{"formula": "Ta3Ni7(0 1 -1)", "sg": "#2", "xc": "RPBE", "remark": "on (01−1), next to Ni and Ta", "dissociative chemisorption energy of CH4 with fragments on neighbouring sites at the RPBE level [eV]": -0.52}
{"formula": "SrZr3N4", "sg": "I4/mmm", "case": "(100) surface", "xc": "RPBE", "remark": "on (100), C next to Zr, H to N", "dissociative chemisorption energy of CH4 with fragments on neighbouring sites at the RPBE level [eV]": 0.58}
{"formula": "fct CoPt(1 0 1)", "xc": "RPBE", "remark": "on (101), C next to Pt, H to Co and Pt", "dissociative chemisorption energy of CH4 with fragments on neighbouring sites at the RPBE level [eV]": 0.82}
{"formula": "Zr2CoCuSn2(1 1 0)", "sg": "#122", "xc": "RPBE", "remark": "on (110), C next to Sn and Zr, H to Co and Zr", "dissociative chemisorption energy of CH4 with fragments on neighbouring sites at the RPBE level [eV]": -0.45}
{"formula": "AcMg6Zn4(10-10)", "sg": "#187", "xc": "RPBE", "remark": "on the Ac side of (10−10), C next to Ac, H to Ac and Mg", "dissociative chemisorption energy of CH4 with fragments on neighbouring sites at the RPBE level [eV]": 0.25}